## Ca5MgCu2 in Immm
r²SCAN results
ε′(633 nm): -11
imaginary dielectric function ε_2(633 nm): 6.9

## triclinic C4H12N6O3 in P-1, No. 2
r2SCAN+rVV10 shifted to the HSE06 gap results
static index of refraction (electronic only): 1.64
high-frequency dielectric constant: 2.69
refractive index at 589 nm: 1.66
birefringence in the long-wavelength limit: 0.238
refractive-index anisotropy at 589 nm: 0.260
Abbe's number: 37

## orthorhombic CrScZnS4 in Imma, No. 74
r²SCAN results
highest spin moment in any atom-centred sphere: 2.76 μ_B
energy difference E_non-AM − E_AM between the most stable non-altermagnetic and altermagnetic orders: -25 meV per magnetic atom

## NiCoSnF6 in P312
r2SCAN+U results
formation enthalpy: -2.3 eV atom⁻¹